DFT results

At the r2SCAN+U level, NiTcF6 [R-3] shows a mean atomic volume of 12.7 Å^3/atom.
At the r²SCAN level, Ba3LaV3O12 [Cm] shows an electron effective mass along the b axis of 2.4 m0 and a conduction-band effective mass along the bc-plane normal of 14 m0.